DFT results

21 µm of 3C-BN, doped to 2e15 cm⁻³ by VASP (PBE) (remark: an upper limit) → log₁₀ tunnelling current density at breakdown -20 A/cm²
0.5 µm thick InP layer with a doping concentration of 3 × 10¹⁶ cm⁻³ by band-to-band tunnelling in the simulated diode, from HSE06-matched PBE bands → log₁₀ tunnelling current density at breakdown -9.14 A/cm²
20 µm of 3C-C, doped to 2e15 cm⁻³ by VASP (PBE) (remark: an upper limit) → log₁₀ tunnelling current density at breakdown -20 A/cm²
17 um 3C-BN with 2E15/cm3 doping by Quantum ESPRESSO (PBE) (remark: an upper limit) → log₁₀ tunnelling current density at breakdown -20 A/cm²
GaN (2H polytype, 12 µm layer, dopant conc. 5E+15 cm⁻³) by Band-to-band tunnelling model with HSE06 gap and PBE momentum matrix elements → log₁₀ tunnelling current density at breakdown -19.9 A/cm²
1.3 µm thick GaP layer with a doping concentration of 1 × 10¹⁶ cm⁻³ by VASP (PBE) (remark: an upper limit) → log₁₀ tunnelling current density at breakdown -20 A/cm²
1 µm of Al3InP4, doped to 1e15 cm⁻³ by VASP (PBE) (remark: an upper limit) → log₁₀ tunnelling current density at breakdown -20 A/cm²
AlIn3As4 (0.5 µm, 1e15 cm⁻³ doping) by band-to-band tunnelling in the simulated diode, from HSE06-matched PBE bands → log₁₀ tunnelling current density at breakdown -1.81 A/cm²
1.4 µm of Al2GaInP4, doped to 3e16 cm⁻³ by VASP (mBJ) (remark: an upper limit) → log₁₀ tunnelling current density at breakdown -20 A/cm²
SiC (2H polytype, 10 µm layer, dopant conc. 7E+15 cm⁻³) by VASP (PBE) (remark: an upper limit) → log₁₀ tunnelling current density at breakdown -20 A/cm²
6 µm of 3C-BP, doped to 1e16 cm⁻³ by Quantum ESPRESSO (PBE) (remark: an upper limit) → log₁₀ tunnelling current density at breakdown -20 A/cm²
40 um 3C-AlGaN2 with 2E15/cm3 doping by Band-to-band tunnelling model with HSE06 gap and PBE momentum matrix elements (remark: an upper limit) → log₁₀ tunnelling current density at breakdown -20 A/cm²
Al3GaP4 (0.8 µm, 1e15 cm⁻³ doping) by VASP (PBE) (remark: an upper limit) → log₁₀ tunnelling current density at breakdown -20 A/cm²
(GeSi)(Si) (0.8 µm, 2e15 cm⁻³ doping) by VASP (PBE) (remark: an upper limit) → log₁₀ tunnelling current density at breakdown -20 A/cm²
AlAs (1.04 µm, 5e15 cm⁻³ doping) by VASP (PBE) (remark: an upper limit) → log₁₀ tunnelling current density at breakdown -20 A/cm²
Al3GaAs4 (1.65 µm, 1e15 cm⁻³ doping) by VASP (mBJ) (remark: an upper limit) → log₁₀ tunnelling current density at breakdown -20 A/cm²
1 µm of Al4As3Sb, doped to 1e15 cm⁻³ by VASP (mBJ) (remark: an upper limit) → log₁₀ tunnelling current density at breakdown -20 A/cm²
10-µm-thick 3C-AlGaN2 drift layer with a doping concentration of 1 × 10¹⁶ cm⁻³ by Band-to-band tunnelling model with HSE06 gap and PBE momentum matrix elements → log₁₀ tunnelling current density at breakdown -16 A/cm²
0.7 µm of Ga2AsP, doped to 5e15 cm⁻³ by band-to-band tunnelling in the simulated diode, from HSE06-matched PBE bands (remark: an upper limit) → log₁₀ tunnelling current density at breakdown -20 A/cm²